DFT results

1. (2×2)-O/Ru(0001) with 1/4 ML of O at hcp sites, HfCl4 adsorbed on a full inhibitor layer of (dimethylamino)trimethylsilane (bound by SiMe3(NMe2) → SiC3H9* + C2H6N*; 1.1 per nm²), 1.76 nm² periodic slab, gas held at 10 Pa: transition-state theory on rev-vdW-DF2//r2SCAN+rVV10 (remark: not checked against measurements; the inhibitors move aside, over an unknown barrier; with estimated vibrations) log10 θeq of the intact molecule at 250 °C, neglecting reactions 0.0
2. clean Cu(111), reaction Mn(EtCp)2 → Mn(EtCp)* + EtCp* (Mn(EtCp)2 = bis(ethylcyclopentadienyl)manganese), 0.88 nm² of surface per supercell: r2SCAN+rVV10 (remark: crowded by its periodic images) smallest of the 5 scissile manganese–carbon bond distances at the transition state 2.29 Å, longest manganese–carbon distance in the transition state among the 5 such bonds broken in the reaction 2.81 Å, lower bound on the imaginary frequency along the reaction coordinate at the transition state 36 cm-1, zero-point vibrational energy (ZPVE) correction to the transition-state energy vs separated reactants -0.08 eV
3. amorphous HfO2 with 6.7 OH per nm², reaction O-H* + Hf(NMe2)4 → O-Hf(NMe2)3* + HNMe2 (Hf(NMe2)4 = tetrakis(dimethylamido)hafnium) at a full inhibitor layer of butanoic acid (bound by nPrCOOH + OH* → C4H7O2* + H2O; 5.0 per nm²), 1.19 nm² cell, gas at 10 Pa: transition-state theory on rev-vdW-DF2//r2SCAN+rVV10 (remark: not checked against measurements; from a constrained structure, not a true saddle; one patch of a glass that a learned potential made; with estimated vibrations) log10 k_fwd (k_fwd in s⁻¹, adsorbed reactant) at 250 °C -50.4
4. clean (100) surface of TiN, bis(cyclopentadienyl)cobalt adsorbed, 1.16 nm² of surface per supercell: transition-state theory on rev-vdW-DF2//r2SCAN+rVV10 (remark: not checked against measurements) Arrhenius activation energy of molecular desorption at 250 °C 0.71 eV, log10 of the first-order rate constant for molecular desorption in s⁻¹ at 150 °C 8.5, log10 of the first-order rate constant for molecular desorption in s⁻¹ at 250 °C 10.1, log10 of the first-order rate constant for molecular desorption in s⁻¹ at 350 °C 11.2, log10 of the first-order rate constant for molecular desorption in s⁻¹ at 450 °C 11.9
5. SiO2 (amorphous, dried, strained exposed Si, 1.4 free OH/nm²), reaction [C2H6N]* + Ru(EtCp)2 → EtCp* + [C2H6N]Ru(EtCp) (Ru(EtCp)2 = bis(ethylcyclopentadienyl)ruthenium) at a full inhibitor layer of (dimethylamino)trimethylsilane (bound by SiMe3(NMe2) → SiC3H9* + C2H6N*; 0.7 per nm²), 1.45 nm² periodic slab, gas held at 10 Pa: transition-state theory on rev-vdW-DF2//r2SCAN+rVV10 (remark: not checked against measurements; a higher saddle may lie on the way; from a constrained structure, not a true saddle; one patch of a glass that a learned potential made; the slab has a lower form; with estimated vibrations) log10 of net reaction events per site per second at 150 °C, disregarding competing reactions -44.2, log10 of net reaction events per site per second at 250 °C, disregarding competing reactions -36.4, log10 of net reaction events per site per second at 350 °C, disregarding competing reactions -31.0
6. clean W(110), reaction MoCp2H2 → MoH(C5H5)2* + H* (MoCp2H2 = bis(cyclopentadienyl)dihydridomolybdenum) at a full inhibitor layer of butanethiol (bound by BuSH → C4H9S* + ½ H2; 6.1 per nm²), 1.48 nm² periodic slab, gas held at 10 Pa: transition-state theory on r2SCAN+rVV10 (remark: not checked against measurements; from a constrained structure, not a true saddle; other bonds change too; the final products' energy is unknown; the inhibitors move aside, over an unknown barrier; with estimated vibrations) log10 of net reaction events per site per second at 150 °C, disregarding competing reactions -81.0, log10 of net reaction events per site per second at 250 °C, disregarding competing reactions -65.7, log10 of net reaction events per site per second at 350 °C, disregarding competing reactions -55.3